Simulation summary

hexagonal silicon carbide (SiC) (P6₃mc, hexagonal), Sn dopant on the Si sublattice at the C core of the 90° Shockley partial on the basal plane, 4H polytype, Burgers vector 1/3⟨1-100⟩, line along ⟨11-20⟩, glide plane (0001), core structure: glide set, with the single-period reconstruction, one defect per 12.3 Å of line / r2SCAN meta-GGA / distance between Sn and its closest neighboring atom at the core, charge 0: 2.10 Å / Löwdin charge on Sn at the dislocation core in charge state 0: 1.09 e / distance from the dislocation core center to the most stable site, q = 0: 3.1 Å / excess Voronoi cell volume in the defect-free core at its preferred segregation site (charge state 0): 6.3 %
reaction AlCpI2* → AlI2* + (Cp)* on Al/Rh-terminated RhAl(110) / harmonic transition-state theory on optB88-vdW//rev-vdW-DF2 (remark: the same calculation in rev-vdW-DF2 missed its lab check on barriers; a pose with a barely broken bond is lower; the barrier may be far too high, as the path may not begin at the reactant's lowest pose; only an estimate, as no saddle converged) / log10 kb (s⁻¹ per site, unit coverages) at 300 °C: 8.5
gaseous Zn(OSiMe3), name: (trimethylsiloxo)zinc / binary-encounter-Bethe (BEB) theory on G0W0 levels//ωB97X-D3(BJ) (remark: not checked against measurements) / total cross section for ionization by electron impact at 70 eV: 17.9 Å² / total cross section for ionization by electron impact at 100 eV: 17.5 Å² / total cross section for ionization by electron impact at 200 eV: 14.2 Å² / total cross section for ionization by electron impact at 500 eV: 8.69 Å² / total cross section for ionization by electron impact at 1000 eV: 5.41 Å²
gas-phase protolysis SiH(N(CH3)2)3 + HCOOH → SiH(N(CH3)2)2(OCHO) + HN(CH3)2 / ωB97X-D3(BJ) / entropy of activation at 298 K and 1 bar (singlet pathway, from separated reactants): -192.4 J/(mol K) / zero-point energy correction to the activation enthalpy from separated reactants (singlet pathway): 4.4 kJ/mol
SiO₂ on Si₀.₇₅Ge₀.₂₅(001) pseudomorphic to Si, Si dangling bond (backed by two Si and one Ge, a model of the Pb1 centre) near the interface, 1.0 Å into the Si0.75Ge0.25 from interface 1, total charge -1, reaction: Si-H → H in one of that atom's back bonds / HISS (remark: one path at one site in one model; a carrier stays in the bands, so the reacting atoms have another charge; the same calculation in HSE06 missed its lab check) / forward activation energy: 2.13 eV / back-reaction barrier, Eb,rev: 0.10 eV / total-energy change from initial to final state: 2.03 eV
interstitial O near the interface of SiO2 on 4H-SiC(11-20), 0.4 Å into the amorphous SiO2 from interface 2, bonded to 1 C + 2 Si at charge 0, bonded to 2 Si at charge -2 / TASK (remark: one site in one model; shallow levels aren't counted; its rebonding leaves an atom further out short of a bond; its depth differs with its charge) / equilibrium defect charge at EF − EV = 0, referenced to the 4H-SiC valence band: 0.00 e / defect charge state with the Fermi level at the conduction band edge of 4H-SiC: -2 e
bare β-Ga2O3(010), etch step *Ga + *OH + HBr(g) → *Ga-Br + H2O(g) (HBr turning OH into H2O; once the site has reacted with 1 HBr), 1.37 nm² cell / transition-state theory on r2SCAN+rVV10 (remark: not checked against measurements; a barrierless path may exist; the barrier may be largely the molecule's release from another site; the surface is metastable, as it has a lower form) / log base 10 of the number of barrier crossings per second per open site from the gas at 250 °C and 1 Torr: 4.2 / log base 10 of the number of barrier crossings per second per open site from the gas at 600 °C and 1 Torr: 3.6 / common logarithm of the rate coefficient in s⁻¹ for crossing the barrier from the adsorbed state at 25 °C: 4.5 / common logarithm of the rate coefficient in s⁻¹ for crossing the barrier from the adsorbed state at 250 °C: 7.8 / common logarithm of the rate coefficient in s⁻¹ for crossing the barrier from the adsorbed state at 600 °C: 9.6
an N vacancy with added H near the interface of Si3N4 on the polar faces of GaN, 3.9 Å into the GaN from interface 1, the Ga face, (0001), of GaN against Si3N4 / r2SCAN meta-GGA (remark: one site in one model; the passivant doesn't stay bonded at the defect; not checked against measurements) / E_pass (vs. H₂ molecules, EF at GaN midgap, exothermic if negative): 0.24 eV
Si(111) with one Br bonded to every outermost Si atom, etch step F(g) → F (on the site's own Si), with none of the surface's bonds parted (the first reaction of F• near the Si-Si back bond of (*Si)3SiBr), lateral cell area of 1.15 nm² / RPBE//r2SCAN+rVV10 (remark: r2SCAN+rVV10 missed its lab check on barriers; a barrierless path may exist; another bond may react more easily; its electronic state is in doubt; semilocal DFT tends to lower or remove radicals' barriers; the etchant has already bound at the start; the saddle may be that of another motion) / forward activation energy, relative to the initial state (IS): 0.19 eV / transition-state energy vs. reactants at infinite separation: -1.95 eV
H-terminated diamond(111) (one H per surface C atom), band of the rock of CH3 bonded to N (the 2nd highest in wavenumber of 4 such; 3 modes per cell) at the reacting site after the step C-H* + Hf(NMe2)4 → C-Hf(NMe2)3* + HNMe2, lateral cell size 0.9 nm² / rev-vdW-DF2 (remark: the product may have lower forms) / intensity-weighted harmonic frequency ΣI_iω_i/ΣI_i: 1110 cm^-1
Br:CdSe in the wurtzite (P6₃mc) phase at [Br] = 1.1×10²¹ cm⁻³ (6.25% of the Se sites), non-SOC calculation, ordered array of charge-neutral dopants, undoped r2SCAN+rVV10 cell parameters / HSE06 on r2SCAN geometries (remark: this method missed its lab check) / cc component of the optical mass tensor for undoped host bands rigidly filled to the same electron density: 0.422 mₑ / m*_opt ⊥ c (undoped host, rigid bands, same n): 0.454 mₑ
product-complex minimum on the gas-phase potential energy surface for the protolysis Rh(CH₂CHCH₂)₃ + CH₃CH₂OH → Rh(CH₂CHCH₂)₂(CH₃CH₂O) + CH₃CHCH₂, spin singlet / PBE0-D3(BJ)//ωB97X-D3(BJ) (remark: not checked against measurements) / enthalpy at 298 K with respect to the infinitely separated reactants: -2.9 kJ/mol
bare Pt(111), O atom (bonded to Mo, and to Pt of the surface) of intact adsorbed MoO2Cl2, coverage 0.94 per nm² / PBEsol ΔSCF on r2SCAN+rVV10 geometries (remark: not checked against measurements; partly dissociated, with a bond stretched by over 18%) / O 1s binding energy shift relative to O bonded to Mo in gas-phase MoO₂Cl₂ (work function of the adsorbate-free surface added): -2.63 eV
amorphous As2Se3, one N2 molecule, at one cell's bottleneck, centred 2.44 Å from the nearest atom of the undisturbed glass, closest contact N to Se 2.86 Å, at the transition state / r2SCAN+rVV10 (remark: a learned potential made the glass; the top is approximate, as no saddle converged) / maximum guest harmonic frequency in the frozen-host approximation: 2430 cm^-1 / 2nd highest guest harmonic frequency in the frozen-host approximation: 200 cm^-1 / guest harm. vib. freq. (3rd highest, glass fixed): 180 cm^-1 / 4th highest harmonic eigenfrequency of the guest with the glass immobilised: 140 cm^-1 / 5th highest harmonic eigenfrequency of the guest with the glass immobilised: 120 cm^-1
amorphous InGaZnO₄ surface model (OH coverage = 6.9 nm⁻²), band of the umbrella of CH3 bonded to Si (2 modes per cell) at the reacting site after the step O-H* + O-SiMe2(NMe2)* → (O)2SiMe2* + HNMe2 (earlier: SiMe2(NMe2)2 binds at O-H and loses NMe2 as HNMe2), lateral cell size 1.2 nm² / r2SCAN+rVV10 (remark: not checked against measurements; one small patch, and a learned potential made the glass; the product may have lower forms) / out-of-plane IR intensity per cell: 37 km/mol
clean (1̄11) face of HfO₂ in the monoclinic phase, I atom (in I3Si; bonded to Si) of reacted SiI4 (split into I3Si (on Hf and O) and I (on Hf)), 0.76 nm⁻² coverage / r2SCAN ΔSCF on r2SCAN+rVV10 geometries (remark: its lab check passed, but had no case like this; other products may be lower) / BE(I 3d5/2) relative to E_vac of the surface prior to adsorption (single-line experimental calibration): 625.93 eV
polar Pca2_1 Hf₀.₅Zr₀.₅O₂(001) slab between the Ti faces of two TiN(111) electrodes shorted together, 8 cation planes thick, ordered alloy, rock-salt TiN strained to fit the film, abrupt single-domain model, polarization counted from cubic fluorite, with Sc in place of all the outermost cations and 1/2 O removed for each outermost cation at its top interface / TASK on r2SCAN+rVV10 geometries (remark: not checked against measurements; electrons in the film probably pin an interface's barrier; such voltages were far off in lab checks, mostly with the wrong sign) / (φn^top − φn^bottom)/e at zero displacement field: 0.71 V
amorphous Ga-Zn-O with Ga:Zn = 2:1, Zn atom (bonded to 5 O; 2.48 Å from the defect) at interstitial H (charge -1; as H on metal; nearest metals Ga at 1.6 Å, Zn at 2.5 Å, Zn at 3.0 Å, Zn at 3.1 Å and Zn at 3.2 Å) / HSE06 on r2SCAN geometries (remark: such values missed their lab check; a learned potential made the glass; usually not the lowest form at this charge) / C_Q(⁶⁷Zn): 27.2 MHz
a-InGaZnO (In:Ga:Zn = 2:3:1), O atom (bonded to 1 In, 2 Ga and 1 Zn; 3.81 Å from the defect) at interstitial H (charge -1; as a hydroxyl; nearest metals Ga at 2.5 Å, In at 2.7 Å, In at 2.8 Å, In at 3.0 Å and Ga at 3.0 Å) / LAK on r2SCAN geometries (remark: such values missed their lab check; a learned potential made the glass; it may ionize in a larger cell; metals trap two of the electrons, and in HSE06 such forms are almost never as stable as charge +1) / electric quadrupole coupling constant C_Q of the O-17 nucleus: -1.68 MHz
zircon-type hafnium silicate, Ge atom occupying a Hf lattice site, total magnetic moment 0 μB for q = 0 and 1 μB for q = -1 / HSE06 hybrid DFT (remark: one charge is never the lowest (negative U); such values missed their lab check) / full width at half maximum of the emission band at 0 K for electron capture at charge 0: 0.69 eV / PL FWHM (0 K, hole capture, initial charge -1): 0.58 eV
amorphous In-Zn-O with In:Zn = 5:1, In atom (bonded to 6 O; to 5 O without the defect; 2.62 Å from the defect) at interstitial H (charge +1; as a hydroxyl; nearest metals In at 2.6 Å, In at 2.7 Å, In at 2.7 Å, In at 2.8 Å and In at 2.8 Å) / r2SCAN meta-GGA (remark: not checked against measurements; a learned potential made the glass; without the cell's charged background, about 0.2 eV higher per unit of positive charge; with the core hole its sign may differ) / In 1s BE shift (initial state only) vs. mean In BE of the defect-free film: 0.18 eV / change in the atom's initial-state In 1s binding energy on introducing the defect: 0.16 eV
Hf(CH3O)(MeCp)(CH3) adsorbed on Si-terminated HfSi(210) (axes b < c < a) / rev-vdW-DF2 / net QTAIM charge on the adsorbate: 0.04 e / work-function difference between the surface with and without the adsorbate, one adsorbate per 2.14 nm²: -0.60 eV / top harmonic vibrational frequency of the adsorbed species: 3151 cm^-1
ZnTe (space group F-43m) doped with 5.6×10²⁰ cm⁻³ Al occupying 3.12% of the Zn sublattice, non-SOC calculation, ordered array of charge-neutral dopants, undoped r2SCAN+rVV10 cell parameters / LAK on r2SCAN geometries (remark: the same calculation in HSE06 missed its lab check; the sampled k-points may miss some valleys) / Fermi energy EF above the valence-band maximum (VBM): 2.598 eV / blue shift of the absorption edge: 0.509 eV / optical effective mass of the conduction electrons: 0.260 mₑ / unscreened Drude plasma energy: 1.72 eV
elementary step Co(CO)₄* ⟶ Co(CO)₃* + CO* on CoSi₂(111) (Si termination) precovered with 3.6 CO/nm², simulation cell of 1.12 nm² in the surface plane / optB88-vdW//rev-vdW-DF2 (remark: the same calculation in rev-vdW-DF2 missed its lab check on clean surfaces' barriers; the barrier may be far too high, as the top wasn't joined to the reactant; no saddle, as the path falls straight to the products) / forward barrier on the proposed reaction coordinate, measured from the adsorbed reactant: 0.38 eV / barrier along the proposed path, relative to the gas-phase reactant: -1.33 eV
diamond-cubic Ge (Fd-3m), vacancy of Ge next to interstitial F, at the measured lattice, charge -1, spin 1, about Cs symmetry, nucleus: Ge with 4 Ge at 2.45 to 2.50 Å, 2.5 Å from the atom with the most spin, mean of 2 alike / HSE06 hybrid DFT (remark: the ground state is unsure; probably depends on the cell's size; the isotropic part lacks core polarization) / germanium-73 hyperfine tensor eigenvalue closest to zero: -7.91 MHz / ⁷³Ge hyperfine principal value A2 (ordered by magnitude): -8.42 MHz / ⁷³Ge principal hyperfine coupling constant (largest in magnitude): -10.8 MHz
reaction Mo(PhEt)2* → Mo(cyclo[C(CHCH3)CHCHCHCHCH])(PhEt)* + H* on Mo(321) precovered with 7.8 O per nm², 1.67 nm² cell, PhEt: ethylbenzene / optB88-vdW//rev-vdW-DF2 (remark: the same calculation in rev-vdW-DF2 missed its lab check on clean surfaces' barriers) / ETS − E(gas-phase reactant): -1.82 eV
pseudomorphic Al₀.₂₅Ga₀.₇₅N/GaN(0001), Ga atom (bonded to 4 N at 1.95 to 1.96 Å; 3.4 Å from the defect's centre; 4.2 Å into the Al0.25Ga0.75N from the interface at the Ga face (0001) of GaN) (the higher in binding energy of 2 such) at interstitial H (charge +1; 5.3 Å into the Al0.25Ga0.75N from the interface at the Ga face (0001) of GaN) in a stack / HSE06 ΔSCF (remark: atoms' shifts narrowly missed their lab check; one small model of the interface; the alloy is an ordered stand-in; includes this model's interface dipole) / Ga 2p CLS vs. the mean BE in the defect-free GaN interior: 0.43 eV
cubic purple plague (AuAl₂) (Fm3̄m, cubic), Ca atom occupying an Al lattice site / optB86b-vdW on r2SCAN geometries (remark: not checked against measurements; may not be converged with the cell's size) / defect formation energy of dissolved Ca, chemical potentials fixed by bulk Ca and bulk Al: 0.59 eV
2-atom copper nucleus on α-cristobalite SiO₂(101) bearing 4.9 single (non-geminal) silanols per nm², most stable cluster geometry obtained, surface reaction not included / HSE06+D3(BJ)//r2SCAN+rVV10 (remark: the same calculation in r2SCAN+rVV10 missed its lab check; the intact adatom is only metastable) / Eb/n relative to isolated adatoms (positive = attractive): 1.07 eV / energy to remove one atom from the cluster as an isolated adatom: 2.15 eV
missing W atom near the interface between an amorphous HfO₂ overlayer and monolayer WS₂, 3.1 Å into the monolayer WS2 from interface 2, at a site bonded to 6 S, Fermi level at the VBM of monolayer WS2, against bcc W / HISS (remark: one site in one model; includes a wider rearrangement of the stack; not converged with the cell's size; a hybrid's energy for a metal is a doubtful reference; not checked against measurements) / defect formation energy in charge state +3: 5.96 eV
amorphous Si2N2O with 1.7 NH2, 3.4 OH and 3.4 NH per nm², etch step (*NH)2(*O)Si(OH) + HF(g) + H2O(g) → (*NH)2SiF(OH) + *OH + H2O(g) (HF breaking the Si-O back bond, with H2O as the proton's relay), at the Si that starts bonded to O at 1.62, O at 1.66, N at 1.70 and N at 1.73 Å, whose 1.66 Å bond breaks, 1.18 nm² cell / transition-state theory on HSE06-D3(BJ)//r2SCAN+rVV10 (remark: r2SCAN+rVV10 missed its lab check on barriers; a lower path may exist; its edge-sharing tetrahedra may be unusually reactive; one patch of a glass that a learned potential made; one site of one small amorphous model; the surface is metastable, as it has a lower form) / common logarithm of the rate coefficient in s⁻¹ for crossing the barrier from the adsorbed state at 25 °C: -30.0 / common logarithm of the rate coefficient in s⁻¹ for crossing the barrier from the adsorbed state at 250 °C: -12.2 / common logarithm of the rate coefficient in s⁻¹ for crossing the barrier from the adsorbed state at 600 °C: -2.7
cubic boron nitride (BN) (F4̄3m, cubic), H atom occupying a N lattice site, charge q = 0, with off-site relaxation of H, n_def = 1×10²⁰ cm⁻³ / HSE06 (partly with r2SCAN force constants) + T-matrix and Boltzmann transport (remark: the same calculation in r2SCAN missed its lab check; from a small supercell, whose images affect the defect strongly; rough, as a distortion around the defect is nearly unstable) / κ_lat at 300 K with boundary scattering (L = 20 nm): 52.1 W/m·K / κ_lat at 300 K with boundary scattering (L = 100 nm): 112 W/m·K / κ_lat at 300 K with boundary scattering (L = 1000 nm): 185 W/m·K